{"compound": "trigonal Ba3Fe2PbO9", "space_group": "P-3m1, no. 164", "system": "neutral Pb on the Fe site, supercell of 30 atoms", "method": "r²SCAN", "DOS near EF (about ±0.4 eV) [states/eV per atom]": 0.070, "spin polarization near the Fermi level [%]": 89.30, "M_tot per cell [μ_B]": 12, "maximum local spin moment [μ_B]": 3.428}
{"compound": "hexagonal CaZnGe", "space_group": "P6_3/mmc, no. 194", "system": "Ni on the Zn site, substituted fraction x = 1/8", "method": "HSE06", "DOS near EF (about ±0.4 eV) [states/eV per atom]": 0.197}